Relaxed structures from a DFT study of Ta on Hf's site next to a vacancy of O in HfZrO4 (Pc); polar orthorhombic phase, Hf and Zr in alternate (001) planes, on the O site with 2 Hf at 2.12 to 2.24 Å and 2 Zr at 2.15 to 2.26 Å

They can include metastable forms, forms that only their symmetry keeps from distorting, and reference structures, such as a clean host or a free molecule. Many lattices were held, and may come from another functional. Learned potentials proposed many of the starting structures, and made any amorphous part.

A supercell with the defect (23 Hf, 95 O, 1 Ta and 24 Zr atoms, charge -1), relaxed in r2SCAN:
143
Lattice="-5.2731 -10.1022 5.0861 -5.25 5.0511 -10.1482 5.2808 -5.0511 -10.1641" pbc="T T T"
Zr -0.166 -1.145 -17.836
O -1.378 -4.85 -16.494
O -1.371 0.203 -16.513
O -0.689 -2.177 -15.899
Hf -2.425 -6.204 -15.241
Hf 0.202 -3.858 -15.226
Hf -2.417 -1.161 -15.232
Ta -4.819 -9.018 -15.019
O -3.824 -5.259 -13.955
O -1.189 -4.843 -13.965
O -3.813 -0.187 -13.96
O -1.176 0.201 -13.982
O -1.916 -7.21 -13.454
O -4.551 -7.975 -13.379
O -4.556 -2.889 -13.411
O 0.703 -2.887 -13.408
O -1.938 -2.151 -13.402
Zr -2.749 -8.965 -12.768
Zr -5.409 -6.216 -12.663
Zr -0.152 -6.246 -12.695
Zr -2.769 -3.865 -12.685
Zr 2.502 -3.881 -12.69
Zr -0.136 -1.178 -12.71
Zr -2.775 1.201 -12.68
O -3.986 -10.302 -11.488
O 3.808 -4.958 -11.488
O -1.35 -9.929 -11.394
O -4.034 -5.229 -11.396
O 1.201 -5.238 -11.408
O -1.411 -4.871 -11.406
O -4.018 -0.187 -11.401
O -1.385 0.196 -11.418
O -3.362 -7.893 -10.862
O -0.713 -7.257 -10.865
O -3.34 -2.85 -10.862
O 1.923 -2.875 -10.861
O -5.968 -2.198 -10.869
O -0.711 -2.191 -10.876
O -3.347 2.218 -10.869
O -5.978 -7.244 -10.848
Hf -2.412 -11.277 -10.158
Hf -5.043 -8.937 -10.183
Hf 2.799 -6.219 -10.185
Hf 0.175 -3.878 -10.16
Hf -2.438 -1.164 -10.16
Hf 0.182 -8.954 -10.146
Hf -2.448 -6.248 -10.15
Hf -5.073 -3.874 -10.137
Hf -5.059 1.188 -10.149
O 4.063 -4.81 -8.953
O -3.816 -10.294 -8.922
O -1.171 -9.943 -8.855
O -3.819 -5.241 -8.877
O 1.433 -5.242 -8.894
O -6.448 -4.867 -8.876
O -1.191 -4.864 -8.882
O -3.816 -0.185 -8.882
O -6.449 0.194 -8.885
O -1.196 0.209 -8.899
O 0.703 -7.93 -8.351
O 3.317 -7.205 -8.366
O -7.171 -2.176 -8.361
O -1.923 -2.165 -8.356
O -1.92 -12.28 -8.322
O -4.56 -7.946 -8.333
O -7.194 -7.215 -8.327
O -1.927 -7.231 -8.337
O -4.553 -2.876 -8.338
O 0.703 -2.881 -8.349
O -4.563 2.177 -8.343
Zr -2.76 -8.946 -7.613
Zr 2.485 -8.908 -7.623
Zr -5.413 -6.252 -7.592
Zr -0.141 -6.236 -7.617
Zr -2.773 -3.867 -7.613
Zr 2.481 -3.865 -7.629
Zr -8.039 -3.838 -7.608
Zr -5.398 -1.169 -7.612
Zr -0.146 -1.177 -7.63
Zr -2.782 1.205 -7.604
Zr -0.117 -11.368 -7.524
O -1.395 0.18 -6.351
O -4.027 -10.3 -6.347
O 1.233 -10.234 -6.331
O -1.401 -9.941 -6.306
O -4.035 -5.236 -6.323
O 1.235 -5.233 -6.336
O -1.402 -4.866 -6.33
O -6.678 -4.832 -6.314
O -4.03 -0.181 -6.329
O -9.312 -5.241 -6.213
O -8.664 -2.737 -5.92
O -3.35 -7.908 -5.796
O 1.916 -7.885 -5.79
O -0.721 -7.252 -5.797
O -5.991 -7.225 -5.761
O -3.355 -2.853 -5.796
O 1.917 -2.859 -5.784
O -5.981 -2.187 -5.793
O -0.721 -2.203 -5.815
O -3.332 2.181 -5.758
O -0.681 -12.35 -5.712
Hf -2.42 -11.323 -5.063
Hf -5.08 -8.927 -5.093
Hf 0.181 -8.921 -5.072
Hf -2.451 -6.225 -5.078
Hf -5.086 -3.873 -5.075
Hf 0.184 -3.872 -5.075
Hf -2.449 -1.168 -5.085
Hf -7.745 -6.15 -5.016
O -3.833 -10.297 -3.819
O -1.195 -9.909 -3.795
O -3.819 -5.24 -3.805
O -6.428 -4.895 -3.786
O -1.193 -4.875 -3.815
O -3.831 -0.202 -3.803
O -1.194 0.18 -3.839
O -4.578 -7.947 -3.269
O -1.936 -7.226 -3.271
O -4.569 -2.888 -3.268
O 0.687 -2.885 -3.265
O -1.925 -2.186 -3.296
O -1.943 -12.246 -3.214
O -7.257 -7.156 -3.204
Zr -2.783 -8.927 -2.544
Zr -5.395 -6.247 -2.514
Zr -0.145 -6.233 -2.537
Zr -2.779 -3.866 -2.534
Zr -0.178 -1.178 -2.518
O -1.402 -4.869 -1.26
O -4.03 -10.308 -1.244
O -1.404 -9.916 -1.25
O -4.023 -5.253 -1.243
O -3.349 -7.912 -0.729
O -5.986 -7.275 -0.717
O -3.376 -2.857 -0.733
O -0.751 -2.223 -0.725
Hf -2.454 -11.282 0.015
Hf -5.083 -8.946 -0.005
Hf -2.453 -6.221 -0.003
O -3.837 -10.307 1.314
O -3.819 -5.243 1.279
O -4.57 -7.942 1.762
